Compound & Case & Functional & Average Born effective charge of Si [e] & Average Born effective charge of Hf [e] & Average Born effective charge of Ce [e] & Average Born effective charge of O [e] \\
\hline
monoclinic P21/c HfO₂ co-doped with Si (3.12%) and Ce (3.12%) on the cation sublattice & zero pressure, one Hf₃₀SiCeO₆₄ SQS & r2SCAN+rVV10 & 4.31 & 5.13 & 5.39 & -2.56 \\